* ErPt5 (space group P6/mmm, hexagonal): r2SCAN density 17.68 g/cm³, energy above competing phases 41 meV/atom, states at Fermi level 0.66 per eV per atom
* Hf2Rh5Ga (space group Pbam, orthorhombic): r2SCAN density 12.99 g/cm³, energy above competing phases -67 meV/atom, cohesive energy 6.31 eV/atom, states at Fermi level 0.55 per eV per atom
* Y16Hf4N20F (space group P-4, tetragonal), spin polarisation off: r2SCAN density 7.11 g/cm³, cohesive energy 6.58 eV/atom, states at Fermi level 0.136 per eV per atom
* ReCu48Sn15 (space group Fmm2), no spin: r2SCAN density 9.34 g/cm³, cohesive energy 3.74 eV/atom, states at Fermi level 0.318 per eV per atom
* ScRh7 (space group Fm-3m, cubic): r2SCAN density 11.22 g/cm³, energy above competing phases -41 meV/atom, cohesive energy 5.63 eV/atom, states at Fermi level 0.85 per eV per atom
* Y36Ir12CO11 (space group P2/m), no spin: r2SCAN density 7.73 g/cm³, cohesive energy 6.14 eV/atom, states at Fermi level 0.585 per eV per atom
* In3TeS3 (space group I-43m): r2SCAN density 5.51 g/cm³, energy above competing phases 71 meV/atom, cohesive energy 3.23 eV/atom, states at Fermi level 0.24 per eV per atom
* V2SnC MAX phase: r2SCAN density 7.14 g/cm³, energy above competing phases 39 meV/atom, cohesive energy 5.42 eV/atom, states at Fermi level 0.62 per eV per atom
* BiIrO4 (space group C2/c, monoclinic): r2SCAN density 10.42 g/cm³, energy above competing phases 8 meV/atom, cohesive energy 4.47 eV/atom, states at Fermi level 0.30 per eV per atom
* Pb7Sn24BTe32 (space group R3m, rhombohedral): HSEsol density 6.82 g/cm³, energy above competing phases 48 meV/atom
* YS2 (space group C2/m, monoclinic): r2SCAN density 3.69 g/cm³, energy above competing phases 3 meV/atom, cohesive energy 5.35 eV/atom [experiment: YS2 (phase not stated): density = 4.35 g/cm³ (x-ray)]
* La2Sn2O7 pyrochlore: r2SCAN density 6.75 g/cm³, energy above competing phases -94 meV/atom, cohesive energy 5.93 eV/atom
* NiPd4Al (space group Cmmm, orthorhombic): r2SCAN density 10.18 g/cm³, energy above competing phases 6 meV/atom, cohesive energy 4.55 eV/atom, states at Fermi level 0.51 per eV per atom
* 2H-WS2 (space group P63/mmc): r2SCAN+rVV10 density 7.58 g/cm³, energy above competing phases -916 meV/atom, cohesive energy 5.77 eV/atom [experiment: density = 7.55 g/cm³ (hexagonal, x-ray), cohesive energy = 5.71 eV per atom (heats of formation)]
* NbMo5 (space group Cmmm, orthorhombic): r2SCAN density 9.91 g/cm³, energy above competing phases 0 meV/atom, cohesive energy 5.81 eV/atom, states at Fermi level 0.49 per eV per atom
* ScAsTe (space group P4/nmm, tetragonal): optB86b-vdW density 6.25 g/cm³, energy above competing phases 11 meV/atom, states at Fermi level 0.33 per eV per atom
* beta-Ta (space group P4_2/mnm, tetragonal): PBEsol density 16.64 g/cm³, energy above competing phases 13 meV/atom, states at Fermi level 0.82 per eV per atom [experiment: density = 16.326 g/cm³ (β)]
* K2Sn3O7 (space group Pnma, orthorhombic): r2SCAN density 5.37 g/cm³, energy above competing phases -61 meV/atom, cohesive energy 4.50 eV/atom
* AlTe (space group I4/mmm, tetragonal): r2SCAN+rVV10 density 5.17 g/cm³, energy above competing phases 187 meV/atom, cohesive energy 3.38 eV/atom, states at Fermi level 0.08 per eV per atom
* cubic Mg2Sn: r2SCAN density 3.61 g/cm³, energy above competing phases -64 meV/atom, cohesive energy 2.47 eV/atom [experiment: density = 3.6 g/cm³ (300 K)]
* La2SnS5 (space group Pbam): PBEsol density 5.30 g/cm³, energy above competing phases -27 meV/atom, states at Fermi level 0.02 per eV per atom
* Cu2GeS3 (space group Imm2, orthorhombic): r2SCAN density 4.47 g/cm³, energy above competing phases 11 meV/atom, cohesive energy 3.83 eV/atom [experiment: Cu2GeS3 (tetragonal ZnS-type): density = 4.43 g/cm³ (X-ray)]
* Ag3Cd2F7 (space group Cmc2_1, orthorhombic): r2SCAN+rVV10 density 6.52 g/cm³, energy above competing phases 59 meV/atom, cohesive energy 3.30 eV/atom
* Gd2TiO5 (space group Pnma): r2SCAN+U density 6.59 g/cm³, energy above competing phases -25 meV/atom